LAK ΔSCF on r2SCAN geometries run on amorphous In-Ga-Zn-O (In:Ga:Zn = 3:1:2), nearest metal to an H on metal at an O vacancy holding two H (charge +2) (remark: not checked against measurements; a learned potential made the glass; some sites include a lasting rearrangement of the glass) finished: site-to-site variation (1σ) in the In 3d core-level shift across the 4 sites where the atom in question is In = 0.28 eV